Computed values

Q: What does r2SCAN give for S on Si's site next to Sn on Si's site in diamond cubic Si (space group Fd-3m) (net spin 1 μB at charge +1 and 0 μB at charge 0) (remark: such values missed their lab check)?
A: The emission FWHM at 0 K for electron capture in charge state +1 is 0.05 eV and the FWHM at 0 K of the luminescence from hole capture by a centre of charge 0 is 0.05 eV.